DFT results

| formula | space group | system | theory | result | measured |
|---|---|---|---|---|---|
| tau7-Fe2Al3Si3(001) surface | - | non-spin-polarized | r2SCAN | surface formation energy 1.77 J/m² | - |
| CuAu-ordered Ga0.5Al0.5As(001) surface | P-4m2 | - | r²SCAN+rVV10 | surface formation energy 1.09 J/m² | - |
| manganese(II) phosphate | P2_1/c | - | r²SCAN+rVV10 | heat of formation -2.35 eV/atom | Mn3(PO4)2 (amorphous): formation enthalpy = -737.5 kcal/mol, or -2.46 eV/atom (amorphous or colloidal precipitate) |
| ordered Hf0.5Zr0.5Tc | Fm-3m | - | r2SCAN | cell volume per atom 17.4 Å3/atom | - |
| MnFeCoNi | F-43m | - | r2SCAN | density 7.95 g cm⁻³; signed distance to the hull of all other phases (positive above) 60 meV per atom; cohesive energy 4.51 eV/atom; electronic DOS g(E_F) 0.55 per eV per atom | - |
| Fe6Ga2B(111) surface | Fm-3m | - | r2SCAN | surface formation energy 1.80 J/m² | - |
| Mg2Ge3O8 | P6_3mc | - | r²SCAN+rVV10 | bulk modulus 167 GPa | - |
| BiHgO3 | R3 | - | DD-RSH-CAM with spin-orbit coupling | computed minimum direct energy gap less the fundamental gap with the dielectric-dependent range-separated hybrid DD-RSH-CAM 0.52 eV | - |